Computed values

crystal, space group, case, functional, remark, result, expt.
paraelectric cesium dihydrogen phosphate, -, "(001) biaxial strain, ε = -1.5%", PBE, doubtful, hole mass (harmonic mean over directions) 5.740 m_e, -
Pd5CuSn6 intermetallic, P-3m1, -, PBEsol, -, formation energy -0.47 eV per atom, -
ordered Cd0.875Zn0.125S0.5Te0.5, R3m, "uniaxially strained by +3% along [0001], zero transverse strain", PBEsol, -, mean distance to the nearest neighbour 2.616 Å; shortest distance from Zn to its first shell of neighbours 2.338 Å; longest distance from Zn to its first shell of neighbours 2.562 Å, -
manganese gallium aluminum sulfide (MnGaAlS4), -, "freestanding sheet, uniaxial strain of +4.5% in the sheet plane, transverse to the shortest primitive vector", PBE, -, mean distance to the nearest neighbour 2.326 Å; height between the outermost atoms 9.065 Å; shortest distance from Al to its first shell of neighbours 2.204 Å; longest distance from Al to its first shell of neighbours 2.388 Å; transverse strain in the plane -1.654 %, -
ordered W0.5Mo0.5O3, P4mm, at 1.5 gigapascals, PBE, without LO-TO splitting, highest zone-center phonon frequency 995 cm⁻¹, -
Ca2GeO4 (calcium orthogermanate), P2_1/c, -, RPBE, -, hole mass (harmonic mean over directions) 7.468 m_e, -
ordered Hf0.5Zr0.5GeS4, P2, -, PBE, -, density 3.545 g/cm³; mean distance to the nearest neighbour 2.334 Å; lattice constant a 6.333 Å; lattice constant b 7.864 Å; lattice constant c 6.546 Å; β of the conventional cell 105.3 °, -
TiTaAl6 intermetallic, C2/m, -, PET-OMat-S (machine-learned potential), -, bulk modulus 118 GPa, -
barium strontium niobium oxide (BaSr2Nb3O9), P4/mmm, "(001) plane strained biaxially by -2.25%, remaining dimensions unchanged", PBEsol, doubtful, density of states within about 0.4 eV of the Fermi level 0.220 states/eV per atom; energy relative to the unstrained cell 21.14 meV/atom, -
Mo3CrN4, P-3m1, "+1.6% uniaxial strain along [1-100], other dimensions held", PBE, -, density of states within about 0.2 eV of the Fermi level 0.586 states/eV per atom, -
vanadium tantalum carbide (VTaC2), R-3m, -, optB86b-vdW, -, density of states within about 0.2 eV of the Fermi level 0.422 states/eV per atom; mean Fermi velocity 4.751 10⁵ m/s, -
Ga3AsSb2, I-4m2, lattice fixed to that of In3AsSb2, PBEsol, -, lowest optical phonon at the zone centre (negative if imaginary) 57.32 cm⁻¹, -
barium zirconium titanium oxide (Ba3ZrTi2O9), Pmm2, "(001) biaxial strain, ε = +2.4%", SevenNet-0 (machine-learned potential), -, volume 14.6 Å³ per atom, -
ordered Ge0.75Si1.25C, Pm, at 10 gigapascals, PBEsol, -, density of states within about 0.4 eV of the Fermi level 0.178 states/eV per atom, -
cubic sodium thioantimonate, -, sheared by +2.25% between the [001] and [110] axes, PBEsol, -, static dielectric constant 13.4, -
cadmium mercury telluride (Cd2HgTe3), I-4m2, -, revPBE, doubtful: the gap is so narrow that the bands may be crossed or inverted, calculated band gap 0.06 eV, -
ordered Cd0.75Zn0.25Se, P3m1, uniaxial [11-20] strain of +1.5%, PW91, -, hole mass (harmonic mean over directions) 0.199 m_e, -
Pt2AgCu intermetallic, Fm-3m, -, PBE, -, volume 15.4 Å³ per atom, -
ordered InSb0.75As0.25, P3m1, -, PBE+D3, -, density of states within about 0.2 eV of the Fermi level 0.037 states/eV per atom, -
CoI2 (cobalt(II) iodide), P-3m1, -, HSE06, "doubtful: the run may have ended in a false, metastable or unconverged electronic or spin state", net magnetic moment 0.33 μB per atom, -
SnHfSi2O8, Pm, Pm order with 44% unlike pairs, WC, doubtful: it includes the strain energy of another functional's geometry, energy relative to the Pm order with 22% unlike pairs -0.008 meV/atom, -
NaCa, P4/mmm, -, PBEsol, -, density 1.372 g/cm³; mean distance to the nearest neighbour 3.750 Å; lattice constant a 3.843 Å; lattice constant c 5.167 Å; mean distance from the Na site to its 12 nearest neighbours 3.781 Å, -
platinum palladium germanide (Pt3Pd5Ge8), Pm, "(100) biaxial strain, ε = +1%", MACE-MPA-0 (machine-learned potential), -, volume 16.8 Å³ per atom, -
Ti5FeSn2, Amm2, at 15 GPa, rVV10, -, density of states within about 0.2 eV of the Fermi level 0.980 states/eV per atom; spin polarisation near the Fermi level 18.99 %; largest spin moment on one atom 1.080 μB, -
ordered Sn0.75Ge0.25O, Cm, at 4 gigapascals, rev-vdW-DF2, -, lattice constant a 4.799 Å; lattice constant b 4.612 Å; lattice constant c 11.18 Å; density 6.613 g/cm³; mean distance to the nearest neighbour 2.070 Å; shortest distance from Ge to its first shell of neighbours 1.926 Å, -
Cd3Se2Te, Cmc2_1, uniaxial [100] strain of -2.4%, PBEsol, -, lowest optical phonon at the zone centre (negative if imaginary) 29.82 cm⁻¹, -
CuRuIrNi, F-43m, -, PBE, -, density of states within about 0.2 eV of the Fermi level 1.204 states/eV per atom; mean Fermi velocity 1.982 10⁵ m/s, -
MgO (magnesium oxide), Fm-3m, at 20 gigapascals, PBEsol, -, static dielectric constant 7.7, MgO (Fm-3m) at ambient pressure: static permittivity = 9.6 (298 K)
silver indium tantalum oxide (Ag2InTaO5), P4mm, -, r2SCAN, -, lattice constant a 3.978 Å; lattice constant c 8.213 Å; density 7.558 g/cm³; mean distance to the nearest neighbour 2.092 Å; shortest distance from Ag to its first shell of neighbours 2.512 Å; longest distance from Ag to its first shell of neighbours 2.748 Å, -
Mn2Fe3Ni7, Fmmm, -1% biaxial strain in the (001) plane, LDA, -, net magnetic moment 1.36 μB per atom, -
fluorite hafnium oxide, -, -, LDA, doubtful: it includes the strain energy of another functional's geometry, energy relative to the Pca21 structure 36.21 meV/atom, -
AuSbSSe, Amm2, at 2 gigapascals, PBE, -, volume 21.9 Å³ per atom, -